When Sr2RhTaO6 [#87] is calculated with r2SCAN with HSE06 band edges, the p-type doping limit above the VBM is 0.63 eV and the n-type pinning energy below the conduction band minimum is 0.84 eV.
We ran HSE06 on a native La interstitial (La_{i}) in La4SiO8 [#62] and found that its transition level ε(+4/+3) measured from the VBM is 0.03 eV, its transition level ε(+4/+3) measured down from the CBM is 5.67 eV, its transition level ε(+3/+2) measured from the VBM is 4.01 eV and its transition level ε(+3/+2) measured down from the CBM is 1.69 eV.